Compound	Space group	Case	Method	Remark	Surface energy [J/m2]
Pt4B (0001)	R-3m, No. 166	t_film = 5.3 Å	vdW-DF3-opt2	doubtful: it includes the strain energy of another functional's geometry	1.52
HfIr2In (100)	I4/mmm, No. 139	t_film = 4.3 Å	MS-PBEl	doubtful: it includes the strain energy of another functional's geometry	2.00
Co4Pd (11-20)	R-3m, No. 166	t_film = 6.3 Å	HSEsol	doubtful: it includes the strain energy of another functional's geometry	1.86
Ti4SnC2Se (11-20)	P-6m2, No. 187	t_film = 6.4 Å	GGA-PBEsol	-	2.25
Nb2WSi2 (100)	P4/mbm, No. 127	t_film = 13.1 Å	WC	doubtful: it includes the strain energy of another functional's geometry	2.68
TaSn2 (0001)	P6422, No. 181	t_film = 12.3 Å	HSE	doubtful: it includes the strain energy of another functional's geometry	1.41
La4Pd2Sn5 (110)	C2/m, No. 12	t_film = 12.9 Å	vdW-DF-C09	doubtful: it includes the strain energy of another functional's geometry	1.36
RbLiTeCl6 (11-20)	P312, No. 149	t_film = 9.9 Å	HSE	-	0.17
α-PbO2-type magnesium fluoride (010)	-	t_film = 11.1 Å	SevenNet-l3i5 (machine-learned potential)	-	0.66
Ba2IrO3 (010)	Immm, No. 71	t_film = 4.0 Å	GGA-PBEsol	-	0.78
RuSn (110)	Pm-3m, No. 221	t_film = 18.1 Å	optB88-vdW	doubtful: it includes the strain energy of another functional's geometry	0.85
WNi2Cu (110)	P4/mmm, No. 123	t_film = 5.6 Å	r²SCAN	-	2.64
rutile iridium oxide (100)	-	t_film = 9.0 Å	DFT-LDA	doubtful: it includes the strain energy of another functional's geometry	2.59
Hg3SSe2 (010)	Cc, No. 9	t_film = 19.3 Å	BEEF-vdW	doubtful: it includes the strain energy of another functional's geometry	0.21
FeCo4	R-3m	(0001) surface, 8.0 Å film	SevenNet-l3i5 (machine-learned potential)	-	2.54
Sc6Sn2O (111)	Fm-3m, No. 225	t_film = 20.5 Å	MACE-MPA-0 (machine-learned potential)	-	1.09
InGa2AlP4 (11-20)	P3m1, No. 156	t_film = 9.8 Å	HSE	-	0.69
Ir2ZnGa (110)	P4/mmm, No. 123	t_film = 6.4 Å	r²SCAN	-	1.97
ErCuAl (10-10)	P-62m, No. 189	t_film = 6.0 Å	GGA-PBEsol	-	1.39
NbNi2 (001)	I4/mmm, No. 139	t_film = 3.9 Å	MACE-MPA-0 (machine-learned potential)	-	2.40
Ag4Al3 (001)	C2/m, No. 12	t_film = 13.0 Å	r²SCAN	-	0.93
Zr6C2O (010)	Pnnm, No. 58	t_film = 5.6 Å	GGA-PBEsol	-	2.33
CaMg4Pd2 (001)	P42/mnm, No. 136	t_film = 8.8 Å	MACE-MPA-0 (machine-learned potential)	-	0.83
Mg4PdBi (001)	C2/c, No. 15	t_film = 5.3 Å	r²SCAN+SOC	doubtful: it includes the strain energy of another functional's geometry	0.74